At the LDA level, Cu2Bi2AsNCl2 in #160 (under an applied pressure of 1.5 GPa) shows a density of states within about 0.2 eV of the Fermi energy of 0.485 states/eV per atom.
According to rSCAN, Fe3Co3Pt2 in Pmmm (+2.25% uniaxial strain along [100], other dimensions held) has a density of states within about 0.2 eV of the Fermi energy of 0.740 states/eV per atom, an electron spin polarization in an energy window around E_F of -63.97 % and a largest atomic spin magnetic moment of 3.077 μB.